First-principles data

We ran mBEEF on indium substituting for tin in Sn3Nb2Zr3 (space group #193) (on 1 of 12 sublattice sites) and found that its density of states within about 0.4 eV of the Fermi level is 0.633 states/eV per atom. When a neutral vacant indium site (site 1 of 4) in In4AsSb3 (space group #156) (supercell of 32 atoms) is calculated with r2SCAN meta-GGA, the density of states within about 0.4 eV of the Fermi level is 0.317 states/eV per atom. When Cd substituting for Si in A15 Nb3Si (space group Pm-3n) (1 in 8) is calculated with mBEEF, the density of states within about 0.4 eV of the Fermi level is 1.036 states/eV per atom. When silicon substituting for oxygen (next to 1 Al and 2 W) in AlWO4 (space group #65) (6.25% Si-doped) is calculated with r2SCAN meta-GGA (remark: doubtful: the average over energy may be far from the value at the Fermi level itself, and can even change the other way), the density of states within about 0.4 eV of the Fermi level is 0.082 states/eV per atom. We ran r2SCAN meta-GGA on AlSr3O (space group #221) and found that its density of states within about 0.4 eV of the Fermi level is 0.659 states/eV per atom, its shear modulus (Hill average) is 22.40 GPa, its Young's modulus (Hill average) is 57.30 GPa, its elastic constant C11 is 58.40 GPa, its elastic constant C12 is 35.70 GPa and its elastic constant C44 is 35.21 GPa. We ran r2SCAN+rVV10 on Rh2MoW (space group #139) and found that its density of states within about 0.4 eV of the Fermi level is 0.554 states/eV per atom. When Au3Ag9Pd2Mg2 (space group #38) is calculated with r2SCAN meta-GGA, the density of states within about 0.4 eV of the Fermi level is 0.313 states/eV per atom and the energy of mixing from MgPdAu6 and MgPdAg6 in the I4/mmm structure is -5.867 meV/atom. We ran r2SCAN meta-GGA on a neutral vacant silicon site in CoBaSi (space group #129) (supercell of 24 atoms) and found that its density of states within about 0.4 eV of the Fermi level is 0.658 states/eV per atom, its spin polarisation near the Fermi level is -3.75 % and its largest spin moment on one atom is 1.325 μB. We ran DFT-LDA on Si4Sn3Ge (space group #215) and found that its density of states within about 0.4 eV of the Fermi level is 0.028 states/eV per atom. When cobalt substituting for nickel in Zn3Ni2Rh (space group #123) (on 1 of 8 sublattice sites) is calculated with WC, the density of states within about 0.4 eV of the Fermi level is 0.484 states/eV per atom. When a neutral Zr vacancy in ZrMoSi4C6 (space group Pmm2) (48-atom cell) is calculated with HSE06 hybrid DFT, the density of states within about 0.4 eV of the Fermi level is 0.137 states/eV per atom. When Mo5Ta3 (space group #160) is calculated with DFT (PBEsol), the density of states within about 0.4 eV of the Fermi level is 0.570 states/eV per atom. When neutral nickel on the molybdenum site (next to 6 Mo, 4 Ni and 2 W) in Ni2Mo3W3 (space group #99) (supercell of 32 atoms) is calculated with DFT (PBEsol), the density of states within about 0.4 eV of the Fermi level is 0.849 states/eV per atom. When neutral titanium on the molybdenum site in MoTi3Si4 (space group #36) (supercell of 32 atoms) is calculated with vdW-DF-C09, the density of states within about 0.4 eV of the Fermi level is 0.544 states/eV per atom. We ran r2SCAN meta-GGA on yttrium substituting for calcium in AgCaGe2 (space group #62) (on 1 of 8 sublattice sites) and found that its density of states within about 0.4 eV of the Fermi level is 0.245 states/eV per atom. We ran r2SCAN+SOC on a neutral vacant vanadium site (next to 8 V) in RuV2 (space group #164) (supercell of 36 atoms) (remark: doubtful: the average over energy may be far from the value at the Fermi level itself, and can even change the other way) and found that its density of states within about 0.4 eV of the Fermi level is 0.712 states/eV per atom. When AgCoBa2N (space group #123) is calculated with HSE06 hybrid DFT, the density of states within about 0.4 eV of the Fermi level is 0.407 states/eV per atom. We ran r2SCAN-L on a neutral vacant tantalum site (site 2 of 2) in Nb2Ta4HfC7 (space group #12) (supercell of 28 atoms) and found that its density of states within about 0.4 eV of the Fermi level is 0.264 states/eV per atom. When neutral chromium on the gold site (site 2 of 3) in Au5Cr (space group #65) (supercell of 24 atoms) is calculated with DFT (PBEsol), the density of states within about 0.4 eV of the Fermi level is 0.524 states/eV per atom, the spin polarisation near the Fermi level is 9.71 %, the net spin moment of the cell is 4.117 μB and the largest spin moment on one atom is 3.749 μB. When Hf3Ta2Ge3 (space group P63/mcm) is calculated with SOGGA, the density of states within about 0.4 eV of the Fermi level is 0.555 states/eV per atom. When Ti3Nb3Al10 (space group Cmmm) is calculated with HISS, the density of states within about 0.4 eV of the Fermi level is 0.332 states/eV per atom. We ran AM05 on Co7Zr4Ge6 (space group #229) and found that its density of states within about 0.4 eV of the Fermi level is 0.570 states/eV per atom. When a neutral vacant palladium site in PdLa2Si3 (space group #69) (supercell of 24 atoms) is calculated with r2SCAN meta-GGA, the density of states within about 0.4 eV of the Fermi level is 0.451 states/eV per atom. We ran revTPSS on ZnCuHf4 (space group #123) and found that its density of states within about 0.4 eV of the Fermi level is 0.689 states/eV per atom. When InGa2AlN2P2 (space group P1) is calculated with TM, the density of states within about 0.4 eV of the Fermi level is 0.062 states/eV per atom. We ran rMS-RPBEl on hafnium substituting for tungsten (site 2 of 3) in MoW6Nb (space group #65) (on 1 of 24 sublattice sites) and found that its density of states within about 0.4 eV of the Fermi level is 0.428 states/eV per atom. We ran DFT (PBEsol) on Cr substituting for Mn in MnPtNi2 (space group I-4m2) (1 in 8) (remark: doubtful) and found that its density of states within about 0.4 eV of the Fermi level is 1.227 states/eV per atom, its spin polarisation near the Fermi level is -7.05 %, its net spin moment of the cell is 4.226 μB and its largest spin moment on one atom is 3.107 μB. We ran r2SCAN meta-GGA on Mg substituting for Zn in Co3ZnC (space group R-3m) (1 in 7) (remark: doubtful: the cells may be in different spin or electronic states, so their differences needn't come from the stated change) and found that its density of states within about 0.4 eV of the Fermi level is 0.662 states/eV per atom, its spin polarisation near the Fermi level is -44.39 %, its net spin moment of the cell is 25.55 μB and its largest spin moment on one atom is 1.484 μB. We ran DFT (PBEsol) on cubic FeBaO3 and found that its density of states within about 0.4 eV of the Fermi level is 0.252 states/eV per atom, its spin polarisation near the Fermi level is -23.16 % and its largest spin moment on one atom is 2.778 μB. When a neutral vacant ruthenium site (next to 1 Ag, 7 Al, 2 Co and 4 Ru) in Al5AgCoRu3 (space group #8) (supercell of 30 atoms) is calculated with DFT (PBEsol), the density of states within about 0.4 eV of the Fermi level is 0.571 states/eV per atom, the spin polarisation near the Fermi level is -24.91 %, the net spin moment of the cell is 6.298 μB and the largest spin moment on one atom is 1.784 μB. When ZrHf5C2P2 (space group #38) is calculated with HSE06 hybrid DFT, the density of states within about 0.4 eV of the Fermi level is 0.294 states/eV per atom. When InTlW2O2Br8 (space group #2) is calculated with BEEF-vdW, the density of states within about 0.4 eV of the Fermi level is 0.562 states/eV per atom.